Simulation summary

At the GGA-PBE level, NbMnP in #62 shows an atomic volume of 13 Å3/atom.